crystal & space group & case & method & remark & result \\
\hline
a-GaZnO (Ga:Zn = 1:2) & - & O atom (bonded to 2 Ga and 1 Zn; 3.61 Å from the defect) (the higher in coupling of 2 such) at an O vacancy (charge +2; the missing O was bonded to 4 Zn; nearest metals Zn at 2.2 Å, Zn at 2.6 Å, Zn at 2.8 Å, Ga at 3.1 Å and Zn at 3.3 Å) & LAK on r²SCAN geometries & such values missed their lab check; a learned potential made the glass; includes a lasting rearrangement of the glass & ¹⁷O QCC (C_Q) 5.31 MHz \\
Ge(100)-(2×1), with one Cl on each dimer atom, after replacing 6.3 Cl per nm² by F & - & removal of one surface atom as GeF4(g), 1.28 nm² cell & HSE06//r²SCAN+rVV10 & not checked against measurements; an upper bound & ΔE_removal at the most favorable site found, with any ligands drawn from the surface 3.36 eV \\
amorphous In-Ga-Zn-O (In:Ga:Zn = 3:2:1) & - & O atom (bonded to 2 In and 2 Zn; to 3 In and 2 Zn without the defect; 2.58 Å from the defect) at an O vacancy holding two H (charge +2; as one H on metal and a hydroxyl; the missing O was bonded to 1 In, 1 Ga and 1 Zn; nearest metals Zn at 1.9 Å, Ga at 1.9 Å, In at 2.3 Å, Ga at 3.3 Å and In at 3.7 Å) & DFT (r2SCAN) & such values missed their lab check; a learned potential made the glass & ¹⁷O QCC (C_Q) -1.35 MHz; electric field gradient asymmetry parameter 0.68 \\
cubic MgO & Fm-3m, #225 & Pd substituting for Mg, spin-polarized, total moment 1 μB at charge state -1 and 0 μB at charge state -2 & DFT (r2SCAN) & such energies were too low in their lab check & vertical photoionization energy for electron emission from charge state -2 2.11 eV; photon energy of vertical emission on hole capture at charge -2, if radiative 3.58 eV \\
interstitial hydrogen near the interface between amorphous Al₂O₃ and bixbyite In₂O₃(001) & - & host a-Al₂O₃, depth from interface 1: 1.2 Å, bonded neighbors: 1 O at q = +1, 2 In at q = -1 & TASK & one site in one model; one charge is only metastable; its depth differs with its charge; the same calculation in HSE06 missed its lab check & +1/-1 ionization level above the VBM of bixbyite In₂O₃ 3.19 eV \\
the aqueous oxidation of the Si-Si bond of SiH(SiH3)(OH)-SiH3 (a cluster model of silicon) by H2SO5 & - & 3 further explicit waters, etchant at 1 mol/L, its parts already together, multistep oxidation & ωB97M-V/SMD//B3LYP-D4 & this method missed its lab check & electronic energy of the entrance-channel complex relative to the separated-reactant asymptote -41.5 kJ/mol; electronic energy of the first saddle point (Si–O bond making with H transfer) relative to the separated-reactant asymptote 22.1 kJ/mol; adduct-intermediate electronic energy measured from the reactants at infinite separation -8.1 kJ/mol; ΔE_elec of the product complex vs. separated reactants -584.7 kJ/mol \\
parallel bilayer GaS sliding from the AbbA BccB to the AbbA CaaC configuration & - & +2% in-plane biaxial strain, sites labeled bottom to top, uppercase for anions and lowercase for cations & DFT-LDA & not checked against measurements & single-layer 2D elastic constant C11 81.5 N/m; single-layer 2D elastic constant C12 16.5 N/m \\
HfO₂/SiO₂ gate stack on Si(001) & - & O atom (bonded to 3 Hf at 2.10 to 2.17 Å; 4.8 Å from the defect's centre; 3.3 Å into the amorphous HfO2 from the SiO2/HfO2 interface nearest the channel's upper face) at an O vacancy (charge +1; spin moment 1 μB; 2.7 Å into the amorphous HfO2 from the SiO2/HfO2 interface nearest the channel's upper face) in a stack & hybrid DFT (HSE06) & one small model of the interface & ground-state intrinsic atomic orbital charge q_IAO of O -0.78 e \\
cleavage of the Y–O bond by HCl in water for the YCl₂(H₂O)-OY(OH)₂(H₂O) cluster model of Y₂O₃ & - & +3 explicit H2O, 1 M etchant in already associated form, alternative to the lowest route found, entering ligand binds the metal first & LC-ωPBE-D3(BJ)/SMD//B3LYP-D4 & this method missed its lab check; the metal has fewer neighbors than in many solids, so may react far more easily than its film; the metal may hold too few waters; ωB97M-V's barriers on metals are below measured ones; forms with a further bridge, which can be much lower, were left out & Gibbs energy of activation at 25 °C taken as the largest increase from the reactants or any preceding minimum 54.0 kJ/mol \\
Si(111) slab with F surface coverage of 1.3 atoms per square nanometre, built from the bare (2×2) surface with adatoms and rest atoms & - & periodic surface cell, 1.53 nm² in area & r²SCAN+rVV10 & this method missed its lab check on level shifts & highest occupied state of the slab's upper half relative to the vacuum level -5.29 eV; LUMO level of the upper half of the slab relative to vacuum -4.61 eV \\
zinc blende BP & - & H at an interstitial site, defect charge of -1 & r²SCAN + T-matrix & not checked against measurements & frequency of the lowest phonon-scattering resonance, sharp or broad, determined from scattering phase shifts 6.5 THz \\
originally bare rutile-type SnO₂(110) slab with 1.6 O nm⁻² removed and 2 F added in place of each & - & periodic surface cell, 1.29 nm² in area & r²SCAN+rVV10 & from a provisional projection; sensitive to the slab's thickness & baseline mean ICOHP per surviving Sn–O back bond, prior to modification, surface Sn that goes on to bond 1 added F -4.54 eV; average Sn-O back-bond ICOHP after surface modification (unbroken bonds, surface Sn with 1 added F) -4.69 eV \\
WZ Al₀.₈₆B₀.₁₄N(0001) between (0001)-oriented titanium plates with no voltage across them & - & 8 cation planes thick, ordered alloy with zigzag chains of the minority cation, hcp Ti strained to the film, single domain, planes numbered from the interface P points away from & r²SCAN+rVV10 & not checked against measurements; an electrode reconstructed; an interface reacted & mean cation Bader charge q_Bader in cation plane 1 1.94 e; mean cation Bader charge q_Bader in cation plane 2 2.36 e; mean cation Bader charge q_Bader in cation plane 3 2.36 e; mean cation Bader charge q_Bader in cation plane 4 2.36 e; mean cation Bader charge q_Bader in cation plane 5 2.36 e; mean cation Bader charge q_Bader in cation plane 6 2.36 e \\
SiO₂-covered Si(001) (model #3) & - & O atom (bonded to 2 Si at 1.61 to 1.62 Å with an angle of 156°; 4.1 Å from the defect's centre; 0.3 Å into the amorphous SiO2 from the interface) at a Si vacancy with added 3 H (charge +1; 3.3 Å into the Si from the interface) in a stack & r²SCAN ΔSCF on HSE06 geometries & atoms' shifts narrowly missed their lab check; one small model of the interface; a final state kept from drawing electrons into an empty level & oxygen 1s binding energy minus its average over the interior of the amorphous SiO₂ lacking the defect -0.76 eV \\
a-InGaO (In:Ga = 1:2) & - & O atom (bonded to 1 In and 2 Ga; 3.24 Å from the defect) at an O vacancy (charge 0; the missing O was bonded to 1 In and 2 Ga; nearest metals Ga at 1.5 Å, In at 1.9 Å, Ga at 2.4 Å, In at 3.2 Å and Ga at 3.6 Å) & DFT (r2SCAN) & such values missed their lab check; a learned potential made the glass & ¹⁷O QCC (C_Q) 5.01 MHz; electric field gradient asymmetry parameter 0.57 \\
bixbyite In₂O₃ exposing an adsorbate-free (111) plane & - & surface In atom (bonded to 5 O, and to Cl of the adsorbate; 0.9 Å below the adsorbate-free surface's top heavy atom) beside intact adsorbed HfCl4, coverage 0.56 × 10¹⁴ cm⁻² & r²SCAN ΔSCF on r²SCAN+rVV10 geometries & its lab check passed, but had no case like this; partly dissociated, with a bond stretched by over 18%; its calibration, in a metal, may not carry over; at best metastable, as a reacted form is lower & In 3d5/2 binding energy (referenced to the vacuum level of the adsorbate-free surface, calibrated to one measured line) 449.58 eV \\
inward diffusion of O at the Al-terminated NiAl(100) surface & - & the most weakly bound atom of an adsorbed layer of 10.6 O atoms/nm² (7 per cell), with the others left on the surface, from its most stable site on the surface to that up to 2.15 Å deep & rev-vdW-DF2 & not checked against measurements; the layer reconstructs the surface, and other reconstructions may be lower; metastable, as a structure with a displaced host atom lies lower; a whole plane shifted sideways, so it may depend on the slab's size; rough, as the saddle is mainly a motion of other atoms; the saddle leads to a state with a displaced host atom & ZPE correction to the activation energy -0.02 eV; pre-exponential factor k_0 of the rate coefficient at 300 °C 6.6e+12 s⁻¹ \\
Mo(110) with half a monolayer of O adsorbed at three-fold hollows in a (2×1) pattern & - & Cl atom (bonded to W, and to 2 Mo of the surface) of intact adsorbed WCl5, coverage 0.89 × 10¹⁴ cm⁻² & r²SCAN+rVV10 & partly dissociated, with a bond stretched by over 18%; at best metastable, as a reacted form is lower & Cl-W bond distance 2.72 Å; d_min(Cl_ads–Mo_surf) 2.51 Å; max. Cl-Mo bond length (adsorbate-substrate) 2.80 Å; height above the topmost non-hydrogen atom of the adsorbate-free surface 1.2 Å \\
wurtzite AlN & P63mc & Pt on Al's site, charge -1, spin 1, about Cs symmetry, nucleus: Pt with 4 N at 2.11 to 2.17 Å, part of the defect and with the most spin & DD-PBE0 on HSE06 geometries & transition-metal guests' couplings missed their lab check; the orbital term is left out, and may be large & ¹⁹⁵Pt dipolar hyperfine constant A_dip (A_∥ = A_iso + 2A_dip) -88.7 MHz \\
amorphous Ga₂O₃ & - & Ga atom (bonded to 6 O; 3.11 Å from the defect) at interstitial H (charge -1; as a hydroxyl; nearest metals Ga at 2.5 Å, Ga at 2.5 Å, Ga at 2.8 Å, Ga at 2.9 Å and Ga at 3.1 Å) & DFT (r2SCAN) & not checked against measurements; a learned potential made the glass; metals trap two of the electrons; without the cell's charged background, about 0.2 eV higher per unit of positive charge; with the core hole its sign may differ & Ga 1s binding energy shift in the initial-state approximation, relative to the Ga mean in the pristine film -0.65 eV; change in the atom's initial-state Ga 1s binding energy on introducing the defect -0.04 eV \\
HfSi2 & Cmcm & free-standing 0.55 nm thick (001) film, 3 atomic layers, 300 K, current along [1-10] & RPBE on rescaled r²SCAN geometries & not checked against measurements & width-normalized ballistic conductance at ΔE_F = -0.2 eV 3.73 G₀/nm; width-normalized ballistic conductance at ΔE_F = -0.1 eV 3.80 G₀/nm; width-normalized ballistic conductance at ΔE_F = +0.1 eV 4.17 G₀/nm; width-normalized ballistic conductance at ΔE_F = +0.2 eV 3.77 G₀/nm \\
hexagonal Ru & P6₃/mmc, #194 & freestanding 2.99 nm thick membrane with (0001) surface orientation, made, 14 atomic layers thick, top surface covered by an ordered hydrogen overlayer at 7.9 atoms nm⁻², T = 300 K, current ∥ [11-20] & DFT (r2SCAN) & not checked against measurements & ballistic conductance per unit width 53.9 G₀/nm; specific ballistic conductance G_b/A 1.40 ×10¹⁵ S/m²; ratio of ballistic conductance per cross-sectional area to that of the bulk 0.960; electrical conductivity normalized to the bulk value for the same constant relaxation time 0.791; ballistic conductance normalised by that of the bare film for the same transport direction 0.930 \\
monoclinic InGaZnO₄ & P2/m, #10 & Sn substituting for Ga complexed with an In monovacancy, ordered-cation cell, In site, coordination number 6 (O), d_avg = 2.19 Å, M = 2 μB (q = 0), M = 1 μB (q = -1) & HISS & one charge is never the lowest (negative U); the same atoms are lower as another defect; such values missed their lab check & emission FWHM at 0 K for electron capture in charge state 0 0.53 eV \\
SiO₂(101) (α-cristobalite, 4.9 single silanols/nm²) & - & band of the skeletal bend at C bonded to O and Ru (mixed with the skeletal bend at Ru bonded to six C and O; bend of OH bonded to Ru and Si; the 3rd highest in wavenumber of 3 such; one mode per cell) at the reacting site after the step Ru(chd)(CO)3 → Ru(chd)(CO)2* + CO (chd = 1,3-cyclohexadiene), computational cell 1.6 nm² in area & DFT (PBEsol) & not checked against measurements; the product may have lower forms; less sure, as it couples to atoms that were held & integrated IR absorption intensity per cell, polarised along the surface normal 0.0 km/mol \\
near-interface C_Si in SiO₂/4H-SiC (polar faces) & - & 4H-SiC(000-1)/a-SiO₂, C face, interface 2, 1.3 Å into a-SiO₂, site coordinated by 4 O & hybrid DFT (HSE06) & one site in one model; a metastable level; this method missed its lab check & thermodynamic transition level ε(+2/+1) relative to the 4H-SiC valence band maximum 0.10 eV; energy of the 4H-SiC CBM above the +2/+1 transition level 3.03 eV; E(+2/+1) − E_V, with E_V of amorphous SiO₂ 2.40 eV; (+2/+1) charge transition level below the CBM of amorphous SiO₂ 5.07 eV \\
Ti substituting for Si at the Σ5 (310)[001] symmetric tilt grain boundary in fluorite NiSi₂ & - & solute concentration at the boundary of 1 atom/0.92 nm² & DFT (r2SCAN) & not checked against measurements; may depend strongly on the coverage; the fracture surfaces are metastable; the cut leaves faces that lie above the crystal's plain ones & solute-induced change in the work of separation per solute atom in the Rice-Wang model, lowest-energy site on either fracture surface (negative = embrittling) 0.76 eV; change in the Griffith work of interfacial separation due to the solute (most stable site on either fracture surface) 0.13 J/m^2; free surface segregation energy E_seg (bulk NiSi₂ substitutional reference, solute in its lowest-energy site on either fracture surface, exothermic negative) 0.04 eV \\
short-circuited RuAl(110)/Hf₀.₅Zr₀.₅O₂(001)/RuAl(110) capacitor with a ferroelectric Pca2_1 film & - & 8 cation planes thick, ordered alloy, CsCl-type RuAl strained to fit the film, abrupt single-domain model, polarization counted from cubic fluorite, with 1/2 F added for each outermost cation at its top interface, at the top electrode & LDA on r²SCAN+rVV10 geometries & the same calculation in r2SCAN+rVV10 missed its lab check; includes any change in the interface's bonding & switching-induced shift of the electron injection barrier (P away from minus toward the electrode) -0.57 eV \\
adsorbed cyclo-C(C)CHCHCHCH on the Si-terminated (210) surface of HfSi (indexed with b < c < a) & - & - & rev-vdW-DF2 & - & adsorbate net charge from Bader charge analysis -1.74 e; ΔWF on adsorption, 1.07 nm² per adsorbate -0.22 eV; ω_max of the adsorbate (harmonic) 3145 cm^-1 \\
cubic Cu & Fm-3m, #225 & Ge solute atom at the (100) surface, Ge terrace adatom, non-reconstructed (9 -1 1) slab, steps ∥ [011], 11.4 Å terraces, 7.6 Å of step per adatom & DFT (PBEsol) & - & perpendicular distance d_⊥ above the bulk-terminated terrace 1.52 Å; closest Ge-Cu contact 2.38 Å \\
amorphous GeSe & - & reaction Ge-Se + CH3OH → Ge-OCH3 + H-Se of one molecule with one Ge-Se bond, at one 2.4 Å bond picked as typical, with the attacked Ge bonded to 2 Se and 2 Ge, and the leaving Se to 2 Ge at an angle of 96° to the bond & r²SCAN+rVV10 & this method missed its lab check on reaction energies; a learned potential made the glass; the search may have missed a lower form & energy change on reaction, starting from the free gas and the gas-free glass (negative when favoured) 1.20 eV \\
amorphous In-Ga-Zn-O (In:Ga:Zn = 3:1:1) & - & In atom (bonded to 6 O; 3.39 Å from the defect) at interstitial H (charge -1; as H on metal; nearest metals Zn at 1.7 Å, In at 1.8 Å, Zn at 2.8 Å, Ga at 3.1 Å and In at 3.2 Å) & HSE06 on r²SCAN geometries & such values missed their lab check, which had only other elements; a learned potential made the glass; usually not the lowest form at this charge & ¹¹⁵In C_Q -175 MHz \\
hexagonal Ti₃SiC₂ & P6₃/mmc, #194 & - & RPBE on rescaled r²SCAN geometries & - & enthalpy of formation -0.8 eV/atom \\